- trigonal W5Se8Te2 (space group P3m1, trigonal): r²SCAN density of states N(E) averaged over approximately E_F ± 0.4 eV 0.416 states/eV per atom
- monoclinic NbTa4CrC6 (space group P2/m, monoclinic): HSE06 density of states N(E) averaged over approximately E_F ± 0.4 eV 0.231 states/eV per atom, electron spin polarization in an energy window around E_F -5.11 %, largest atomic spin magnetic moment 2.565 μB
- monoclinic Sn2AgSe3 (space group C2/m, monoclinic), ordered variant in C2/m: GGA-PBEsol density of states N(E) averaged over approximately E_F ± 0.4 eV 0.351 states/eV per atom, relative energy E_rel (reference: Immm ordering) 2.624 meV per atom
- hexagonal InCuAg (space group P-6m2, hexagonal): LDA density of states N(E) averaged over approximately E_F ± 0.4 eV 0.250 states/eV per atom
- monoclinic Ti8C2N3 (space group C2/m, monoclinic), -0.75% (001) biaxial strain: GGA-PBEsol density of states N(E) averaged over approximately E_F ± 0.4 eV 0.493 states/eV per atom, E(ε) − E(0) 1.752 meV per atom, ⟨σ_∥⟩ (tension positive) -3.217 GPa
- monoclinic WNbSe5 (space group P21/m, monoclinic), +0.8% (100) biaxial strain: LDA density of states N(E) averaged over approximately E_F ± 0.4 eV 0.215 states/eV per atom
- cubic Zn7CaO12 (space group Im-3, cubic), (001) plane strained biaxially by +3%, remaining dimensions unchanged: GGA-PBEsol density of states N(E) averaged over approximately E_F ± 0.4 eV 0.973 states/eV per atom, E(ε) − E(0) 16.66 meV per atom, ⟨σ_∥⟩ (tension positive) 8.162 GPa
- monoclinic W4Te7S (space group Pm, monoclinic), (001) plane strained biaxially by +1.5%, remaining dimensions unchanged: rVV10 density of states N(E) averaged over approximately E_F ± 0.4 eV 0.315 states/eV per atom, E(ε) − E(0) 6.345 meV per atom, ⟨σ_∥⟩ (tension positive) 2.449 GPa
- tetragonal Bi2AgPd9 (space group P4/mmm, tetragonal), pressurized to 8 GPa: r2SCAN+SOC density of states N(E) averaged over approximately E_F ± 0.4 eV 0.582 states/eV per atom
- monoclinic WMoV4Ti2C4 (space group Cm, monoclinic): BEEF-vdW density of states N(E) averaged over approximately E_F ± 0.4 eV 0.601 states/eV per atom
- TiW2 (space group P63/mmc): r2SCAN+SOC density of states N(E) averaged over approximately E_F ± 0.4 eV 0.556 states/eV per atom
- tetragonal PtCoMnMg (space group P-42m, tetragonal), +1% (100) biaxial strain: r²SCAN density of states N(E) averaged over approximately E_F ± 0.4 eV 0.623 states/eV per atom, electron spin polarization in an energy window around E_F -38.75 %, largest atomic spin magnetic moment 3.752 μB, E(ε) − E(0) 1.170 meV per atom, ⟨σ_∥⟩ (tension positive) 1.335 GPa
- tetragonal IrFeZr2 (space group P4/mmm, tetragonal), 120° magnetic spiral: LDA density of states N(E) averaged over approximately E_F ± 0.4 eV 0.787 states/eV per atom, largest atomic spin magnetic moment 1.045 μB
- orthorhombic NbTaSe (space group Imma, orthorhombic): mTASK density of states N(E) averaged over approximately E_F ± 0.4 eV 0.484 states/eV per atom
- SbAs (space group Pmma), Pmma order with 33% unlike pairs: r2SCAN+D3(BJ) (remark: doubtful) density of states N(E) averaged over approximately E_F ± 0.4 eV 0.177 states/eV per atom
- tetragonal Co2UGe2 (space group P4/mmm, tetragonal): GGA-PBEsol (remark: doubtful) density of states N(E) averaged over approximately E_F ± 0.4 eV 1.635 states/eV per atom